{"compound": "tetragonal Ge2LaRhZn", "space_group": "I-4m2, No. 119", "system": "neutral rhodium vacancy, vs. pure elements, 25 atoms/cell", "method": "SevenNet-l3i5 (machine-learned potential)", "formation energy [eV]": 1.3}
{"compound": "monoclinic Ge2Si7Sn3", "space_group": "Cm, No. 8", "system": "neutral tin vacancy (next to 1 Ge, 1 Si and 2 Sn), vs. pure elements, 36 atoms/cell", "method": "DFT-HSE06", "remark": "doubtful: it includes the strain energy of another functional's geometry", "formation energy [eV]": 1.3}
{"compound": "monoclinic Cu2H3KO10Se2", "space_group": "C2/m, No. 12", "system": "neutral copper vacancy, vs. pure elements, 36 atoms/cell", "method": "DFT-HSE06", "remark": "doubtful: it includes the strain energy of another functional's geometry", "formation energy [eV]": 5.2}
{"compound": "tetragonal AuSbSr2", "space_group": "P4/mmm, No. 123", "system": "neutral native gold interstitial, vs. pure elements, 32 atoms/cell", "method": "r2SCAN+SOC", "remark": "doubtful: it includes the strain energy of another functional's geometry", "formation energy [eV]": -0.1}
{"compound": "Pt9ZnIn2", "space_group": "P4/mmm", "system": "neutral Pt vacancy (site 1 of 4), 24-atom cell, from the pure elements", "method": "DFT-HSE06", "remark": "doubtful: it includes the strain energy of another functional's geometry", "formation energy [eV]": 2.1}
{"compound": "CrRu3", "space_group": "Imm2", "system": "neutral Cr vacancy, 36-atom cell, Cr-rich", "method": "DFT-r2SCAN", "formation energy [eV]": 2.0}
{"compound": "rhombohedral Cd2Mg2S3Te", "space_group": "R3m, No. 160", "system": "neutral cadmium vacancy (site 1 of 2), vs. pure elements, 32 atoms/cell", "method": "r2SCAN+D3(BJ)", "remark": "doubtful: it includes the strain energy of another functional's geometry", "formation energy [eV]": 4.1}
{"compound": "tetragonal CaCoNiSi2", "space_group": "I-4m2, No. 119", "system": "neutral calcium vacancy, vs. pure elements, 25 atoms/cell", "method": "r2SCAN+rVV10", "formation energy [eV]": 3.6}
{"compound": "orthorhombic CuIrZn6", "space_group": "Pmm2, No. 25", "system": "neutral copper vacancy, vs. pure elements, 32 atoms/cell", "method": "PET-OMat-S (machine-learned potential)", "formation energy [eV]": 0.5}
{"compound": "Hf2Te3", "space_group": "R-3", "system": "neutral N interstitial, 30-atom cell, Te-rich", "method": "DFT-HSE06", "remark": "doubtful: it includes the strain energy of another functional's geometry", "formation energy [eV]": -0.5}
{"compound": "orthorhombic Ge3Ti5", "space_group": "Fmmm, No. 69", "system": "neutral germanium vacancy (10-fold site), in the titanium-rich limit, using a cell of 32 atoms", "method": "MACE-MPA-0 (machine-learned potential)", "formation energy [eV]": 2.6}
{"compound": "monoclinic As4CoFe", "space_group": "P2/m, No. 10", "system": "neutral arsenic vacancy (next to 1 As, 2 Co and 1 Fe), vs. pure elements, 24 atoms/cell", "method": "DFT-PBEsol", "formation energy [eV]": 2.8}